Calculated properties

Formula  Space group  Method  Median energy of the optical transitions [eV]  Energy of mixing from SnGe6Si and SnC6Si in the I-4 structure [meV/atom]
SnGeC5Si  #82  HSE06  7.812  48.96